First-principles data

compound	space group	case	method	remark	Fermi contact term for ⁶⁹Ga [MHz]	⁶⁹Ga anisotropic hyperfine parameter b (A∥ = a + 2b) [MHz]
wurtzite gallium(III) nitride	P6₃mc, hexagonal	Fe dopant on a Ga site adjacent to a Mg dopant on a Ga site, charge 0, spin 2, about Cs symmetry, nucleus: Ga with 4 N at 1.91 to 1.98 Å, 3.21 Å from the atom with the most spin, mean of 2 alike	r²SCAN on HSE06 geometries	the isotropic part lacks core polarization; in a test radical the isotropic part was over 25% off the all-electron value	11.6	1.09
monoclinic gallia	-	Al dopant on a Ga site adjacent to a Zn dopant on a Ga site, charge +1, spin 1, on the Ga site with 4 O at a mean 1.84 Å and the Ga site with 6 O at a mean 2.00 Å, about C1 symmetry, nucleus: Ga with 4 O at 1.81 to 1.91 Å, 4.82 Å from the atom with the most spin	r²SCAN on HSE06 geometries	the isotropic part lacks core polarization; in a test radical the isotropic part was over 25% off the all-electron value	-31.8	0.51